formula; space group; functional; DMFT plasma energy from the partial conductivity sum rule with a cutoff of 0.5 eV [eV]
Sr7Ru3O13; Pbam; r²SCAN+DMFT at 600 K with no U on the anions, paramagnetic, from the conductivity under 0.5 eV; 2.57